First-principles data

[TASK] layered hexagonal MgMoN2: calculated excess of the least direct gap over the band gap in TASK = 0.98 eV
[r2SCAN+rVV10] monoclinic NaGaP (C2/m): binding energy of a hydrogen-like donor = 16.3 meV, orbital radius of a hydrogen-like donor = 32.1 Å, static permittivity that screens a point charge = 13.7
[r2SCAN] Ti4RhAg (P4/mmm), (001) surface (remark: on the Ti side of (001), with the saddle 0.72 eV below the gas): barrier to splitting gaseous H2O in r2SCAN = 0.00 eV
[r2SCAN, harmonic] MoSi2-type Ti2Pd (I4/mmm): lowest optical phonon at Γ (negative if imaginary) by r2SCAN = 152 cm⁻¹, highest phonon at Γ without the LO shift by r2SCAN = 316 cm⁻¹, lowest phonon among the waves that double the cell (negative if imaginary) by r2SCAN = 86 cm⁻¹, most imaginary phonon (negative, or 0 if there is none) by r2SCAN = 0 cm⁻¹, top of the phonon spectrum by r2SCAN = 316 cm⁻¹, mean phonon frequency by r2SCAN = 187 cm⁻¹